Simulation summary

transition-state theory on ωB97M-V//r2SCAN+rVV10 run on amorphous HfO2 with 6.7 OH per nm², reaction Hf(NMe2)4 → HfC8H24N4(H)* (in which the surface's O-H bond parts, with what it took from the surface in brackets; Hf(NMe2)4 = tetrakis(dimethylamido)hafnium) at a full inhibitor layer of imidazole (bound by imidazole + OH* → C3H3N2* + H2O; 3.3 per nm²), 1.19 nm² cell, gas at 10 Pa (remark: not checked against measurements; from a constrained structure, not a true saddle; one patch of a glass that a learned potential made; the product can fall back, so it assumes a further step that takes 1 s; the true top may be higher; with estimated vibrations) finished: log10 of the net rate per site in s⁻¹, ignoring competing reactions (150 °C) = 0.7, log10 of the net rate per site in s⁻¹, ignoring competing reactions (250 °C) = -2.7, log10 of the net rate per site in s⁻¹, ignoring competing reactions (350 °C) = -5.6